Calculated properties

| compound | case | method | remark | result |
|---|---|---|---|---|
| rhombohedral perovskite AlLaO$_3$ | N interstitial defect | r2SCAN meta-GGA | the guest may have taken a host atom's site | Bader charge of the N atom in charge state -3 -2.01 e |
| reconstructed amorphous HfO$_2$ with F | recoil ejection of O from the surface, kick along the outward normal to the O atom, which has 3 O-Hf bonds to the surface and lies 3.15 Å below the highest atom, 1.19 nm² cell at 0 K | PBEsol on r²SCAN geometries | not checked against measurements; a learned potential made the glass | unrelaxed removal energy of neutral O (all atoms fixed) 9.92 eV |
| Al at the Σ19 (331)[1-10] symmetric tilt grain boundary in fcc Cu | 0.9 solute atoms per nm² | r2SCAN meta-GGA | this method missed its lab check | solute segregation energy from its most stable site in bulk Cu to the most favourable segregation site (negative for exothermic segregation) -0.12 eV |
| amorphous oxide of Ga and Zn in the atomic ratio 1:2 | O atom (bonded to 1 Ga and 2 Zn at 1.87 to 2.03 Å), defect-free, quenched sample 4 | r2SCAN meta-GGA | such values missed their lab check; a learned potential made the glass | ¹⁷O quadrupole coupling C_Q (eQV_zz/h) 4.81 MHz; quadrupole asymmetry parameter η 0.63 |